1. orthorhombic CI3F (space group Pnma), under 3 GPa pressure: HSE06+D3(BJ) computed smallest direct gap 2.650 eV
2. calcium ferrite-type CaAl2O4 (space group Pnma), biaxially strained by +3% in the (001) plane: DFT (PBEsol) energy relative to the unstrained cell 18.98 meV/atom, mean in-plane stress, positive in tension 10.27 GPa
3. CsClF6 (space group R-3): DFT (PBEsol) volume 17 Å³/atom
4. HfMnCoRh (space group F-43m), +1% uniaxial strain along [001], other dimensions held: MACE-MPA-0 (machine-learned potential) energy relative to the unstrained cell 1.029 meV/atom, uniaxial stress, positive in tension 2.184 GPa